Simulation summary

When Ti at the Σ5 (001) twist grain boundary in fcc Cu (substituting for Cu, 1.56 solute atoms per nm²) is calculated with LDA (remark: the functionals differ on the solute's moment), the μ(Ti solute) is 0.00 μB.